Within r²SCAN-D4//PBE0-D3(BJ), the gas-phase reaction Al(CH3CH(CH2)CH3)2Cl → Al(CH3CH(CH2)CH3)(CH3CHCH2)Cl + CH3 (remark: not checked against measurements) is found to have a reaction enthalpy at 298 K of 284.7 kJ/mol.
Within ωB97M(2)//PBE0-D3(BJ), the gas-phase reaction BiMe3 + H2O → BiMe2(OH) + CH4 (remark: not checked against measurements) is found to have a reaction enthalpy at 298 K of -38.5 kJ/mol.
the exchange reaction In(CH<sub>3</sub>)<sub>3</sub>(g) + AlH(CH<sub>3</sub>)<sub>2</sub>(g) → InH(CH<sub>3</sub>)<sub>2</sub>(g) + Al(CH<sub>3</sub>)<sub>3</sub>(g) was studied in CCSD(T)//ωB97X-D3(BJ) (remark: not checked against measurements), where its reaction enthalpy at 298 K equals -18.7 kJ/mol.
Within ωB97M-V//ωB97X-D3(BJ), the gas-phase reaction Al(CH3CH(CH3)O)(CH3)2 + HOSiH2OSiH2OH → Al(OSiH2OSiH2OH)(CH3)2 + CH3CH(CH3)OH (second reactant: a molecular model of a pair of neighbouring silanols; surface modeled: silica) (remark: not checked against measurements; the new group bends back onto the metal, which a surface may not allow) is found to have a reaction enthalpy at 298 K of -81.8 kJ/mol, a Gibbs energy of reaction at 100 °C and 1 bar of -67.9 kJ/mol, a Gibbs energy of reaction at 200 °C and 1 bar of -65.5 kJ/mol, a Gibbs energy of reaction at 300 °C and 1 bar of -63.3 kJ/mol and a Gibbs energy of reaction at 400 °C and 1 bar of -61.4 kJ/mol.
the gas-phase addition reaction of WOCl<sub>4</sub> with NH<sub>3</sub> giving W(NH<sub>2</sub>)(OH)Cl<sub>4</sub> was studied in ωB97M-V//ωB97X-D3(BJ) (remark: not checked against measurements), where its reaction enthalpy at 298 K equals 35.7 kJ/mol, its Gibbs energy of reaction at 100 °C and 1 bar equals 89.9 kJ/mol, its Gibbs energy of reaction at 200 °C and 1 bar equals 104.3 kJ/mol, its Gibbs energy of reaction at 300 °C and 1 bar equals 118.4 kJ/mol and its Gibbs energy of reaction at 400 °C and 1 bar equals 132.2 kJ/mol.
Within PBE0-D3(BJ), the gas-phase reaction Al(dmap)(CH3)2 → Al(CH3N(CH3)CH2CH(CH2)O)(CH3) + CH4 (dmap: 1-dimethylamino-2-propoxide) (remark: not checked against measurements) is found to have a reaction enthalpy at 298 K of 115.1 kJ/mol and a reaction entropy at 298 K and 1 bar of 125 J/(mol K).
the gas-phase reaction AlCl2(NEt2) → AlCl2(NHEt) + C2H4 was studied in ωB97M-V//PBE0-D3(BJ) (remark: not checked against measurements), where its reaction enthalpy at 298 K equals 72.0 kJ/mol, its Gibbs energy of reaction at 298 K and 1 bar equals 21 kJ/mol, its Gibbs energy of reaction at 500 K and 1 bar equals -16 kJ/mol and its Gibbs energy of reaction at 700 K and 1 bar equals -51 kJ/mol.
Within ωB97M-V//PBE0-D3(BJ), the gas-phase reaction SiH3(NMe2) → SiH2 + HNMe2 (remark: not checked against measurements) is found to have a reaction enthalpy at 298 K of 269.1 kJ/mol, a Gibbs energy of reaction at 298 K and 1 bar of 224 kJ/mol, a Gibbs energy of reaction at 500 K and 1 bar of 193 kJ/mol and a Gibbs energy of reaction at 700 K and 1 bar of 163 kJ/mol.